Calculated properties

Formula; System; Method; Length of the longest C-H bond within the adsorbed species [Å]; C–C bond distance in the adsorbate [Å]; C–O bond length in the adsorbate [Å]; O–H bond length in the adsorbate [Å]
CH3CH2OH adsorbed on Ru(0001) with a precoverage of 2.0 CH2CHCHCH2 nm⁻²; 1.02 nm² surface supercell; rev-vdW-DF2; 1.11; 1.51; 1.45; 0.99